Computed values

We ran RPBE on rescaled r2SCAN geometries on F bound to the Nb vacancy in Nb4N3 [#139] (energetically most favorable Nb site, F adjacent to 5 Nb and 12 N) (remark: not checked against measurements; the lowest interstitial has a host atom off its site, which may take a high barrier to reach) and found that its binding energy of interstitial F to the vacancy (positive if they attract, without zero-point energy) is 1.81 eV and its binding energy of interstitial F to the vacancy (positive if they attract, with zero-point energy from r2SCAN) is 1.81 eV.